First-principles data

We ran r2SCAN+rVV10 on the (11-20) surface plane of sodium copper sulfide NaCu<sub>5</sub>S<sub>3</sub> in P6<sub>3</sub>22, No. 182 and found that its E<sub>surf</sub> is 0.7 J/m².
When Y<sub>2</sub>O<sub>2</sub>Te in I4/mmm, No. 139 (temperature: 300, grain: 50) is calculated with Boltzmann equation in PET-MAD, on a structure that the potential relaxed and DFT didn't, the κ<sub>C</sub>/(κ<sub>P</sub> + κ<sub>C</sub>) at 300 K (phonon BTE, ML potential) is 1.17 %, the four-phonon scattering rate normalized to the total rate for heat-carrying phonons at 300 K (BTE with MLP force constants) is 9.7 %, the thermal-conductivity-weighted median phonon mean free path at 300 K from the BTE with a machine-learning interatomic potential is 20.1 nm, the lattice thermal conductivity along the a axis at 300 K from the Boltzmann transport equation with a machine learning interatomic potential is 13.96 W/(m K), the bb component of the lattice thermal conductivity tensor at 300 K (BTE with MLIP force constants) is 13.96 W/(m K) and the κ<sub>L</sub>,c(300 K) from MLIP + phonon BTE is 5.17 W/(m K).
We ran DFT (r2SCAN) on Ti<sub>5</sub>Ge<sub>2</sub>N<sub>8</sub> in Cmmm, No. 65 and found that its width of the energy window where the principal components of Re ε differ in sign is 0.15 eV, its C* is 10, its CIELAB lightness is 62, its a* value is 8, its colour coordinate b* is 7 and its minimum principal-axis plasma energy ħω_p,min is 1.89 eV.
When the lead lanthanum aluminum oxide Pb<sub>2</sub>LaAl<sub>3</sub>O<sub>8</sub> in Pn-3m, No. 224 is calculated with DD-RSH-CAM with spin-orbit coupling, the calculated DD-RSH-CAM minimum direct gap minus fundamental gap is 0.28 eV.
We ran DFT (r2SCAN) on Ti<sub>2</sub>InN MAX phase (10-10) and found that its E<sub>vac</sub> − E<sub>F</sub> is 3.9 eV.
When YHfCON<sub>3</sub> in P-3m1, No. 164 (temperature: 300) is calculated with Boltzmann equation in PET-MAD, on a structure that the potential relaxed and DFT didn't, the direction-averaged lattice thermal conductivity at 300 K from the phonon BTE with a machine-learning interatomic potential is 4.37 W/(m K), the maximum directional lattice thermal conductivity κ<sub>lat</sub> at T = 300 K (BTE with MLIP force constants) is 5.32 W/(m K), the lattice thermal conductivity along the least conductive direction at 300 K (BTE, machine-learned potential) is 2.48 W/(m K), the max/min LTC anisotropy at 300 K (MLIP-BTE) is 2.15, the directionally averaged lattice thermal conductivity κ<sub>L</sub> of the isotopically pure crystal at 300 K from the phonon BTE with an ML potential is 4.37 W/(m K) and the average fractional linewidth Γ/ω at T = 300 K from the phonon BTE with an ML potential is 3.37 %.
We ran r2SCAN+U on the lead bismuth manganese oxide PbBiMnO<sub>4</sub> in Pc, No. 7 and found that its phonon mean free path at 50% cumulative lattice thermal conductivity at 300 K (BTE, r2SCAN+U) is 1.2 nm and its Γ<sub>4ph</sub>/Γ<sub>total</sub> of heat-carrying phonons at 300 K (r2SCAN+U, BTE) is 28.1 %.
When the barium palladium oxide Ba<sub>3</sub>PdO<sub>4</sub> in I4/mmm, No. 139 is calculated with r2SCAN+rVV10, the formation energy per atom is -2.3 eV atom⁻¹.
When the hafnium oxide Hf<sub>4</sub>O in P-3m1, No. 164 is calculated with DFT (PBEsol), the modulus of elasticity in shear is 62 GPa and the Young's modulus E is 162 GPa.
We ran r2SCAN+rVV10 on SnSbAs in P4/nmm, No. 129 and found that its ratio of the two largest principal plasma energies (smaller/larger) is 0.71, its solar absorptance of a flat surface is 16 %, its daylight transmittance at a film thickness of 10 nm is 12 %, its localised surface plasmon Q factor (−ε<sub>1</sub>/ε<sub>2</sub>) for 633 nm light is 1.29, its R(633 nm) is 82 % and its ΔR between polarizations at 633 nm is 7 points.
We ran isotropic Eliashberg theory in r2SCAN on Y4As3 in R-3m and found that its superconducting transition temperature from isotropic Eliashberg theory is 0.0 K.
When GdFeO3-type BiRhO<sub>3</sub> is calculated with Meep, on r2SCAN with the gap of HSE06, the WGP ER (λ = 248 nm) is 28.3 dB and the WGP transmittance at 248 nm is 44 %.